## orthorhombic CaAl₂HfO₆ (#44)
DFT (PBEsol) results
longest Hf–X distance (X = first-shell neighbor): 2.098 Å

## orthorhombic ordered Hf₀.₇₅Zr₀.₂₅O₂ (#38)
DFT (PBE) results
longest Hf–X distance (X = first-shell neighbor): 2.065 Å

## monoclinic Hf₄PtSi₃ (#6), +4.5% biaxial strain in the (001) plane
DFT (PBE) results
longest Hf–X distance (X = first-shell neighbor): 3.023 Å
(001) out-of-plane strain: -4.504 %

## monoclinic Hf₂Ti₂VN₅ (#12), +2% biaxial strain in the (001) plane
r2SCAN meta-GGA results
longest Hf–X distance (X = first-shell neighbor): 2.269 Å
(001) out-of-plane strain: -1.266 %

## monoclinic HfTi₂ (#12), -2.4% uniaxial strain along [001]
DFT (PBE) results
longest Hf–X distance (X = first-shell neighbor): 3.116 Å
mean lateral strain ε_lat: 0.777 %

## orthorhombic HfSi₂O₆ (#21)
DFT (PBE) results
longest Hf–X distance (X = first-shell neighbor): 1.947 Å

## orthorhombic Ti₂HfCN₂ (#44)
DFT (PBEsol) results
longest Hf–X distance (X = first-shell neighbor): 2.221 Å

## Hf2SnGeO8 (Immm)
DFT (PBEsol) results
longest Hf–X distance (X = first-shell neighbor): 2.086 Å

## Hf2ZrTiO8 (Cmm2)
DFT (PBE) results
longest Hf–X distance (X = first-shell neighbor): 2.107 Å

## HfNbTi2Si4 (Pmmm), -1.6% biaxial strain in the (100) plane
DFT (PBEsol) results
longest Hf–X distance (X = first-shell neighbor): 2.866 Å
(100) out-of-plane strain: 1.615 %

## orthorhombic HfNbTi₂O₈ (#35)
DFT (PBEsol) results
longest Hf–X distance (X = first-shell neighbor): 2.075 Å

## orthorhombic ordered Hf₀.₅Ti₀.₅Si₂ (#38), -1% uniaxial strain along [001]
DFT (PBE) results
longest Hf–X distance (X = first-shell neighbor): 2.994 Å
mean lateral strain ε_lat: 0.209 %